Compound	Symmetry	System	Method	Remark	Total spin moment ms of the cell [Bohr magnetons]	Maximum site-projected spin moment [Bohr magnetons]
RbMg4P2As	P4/mmm	neutral Mg vacancy, 32-atom cell	TPSS	doubtful: the moment doesn't fit the electron count, so bands are partly filled on this k-mesh	1.774	0.247
Ga8Te3Se4S	P1	Bi substituting for Se (site 3 of 4), 1 in 8	TASK	doubtful: the moment doesn't fit the electron count, so bands are partly filled on this k-mesh	0.556	0.172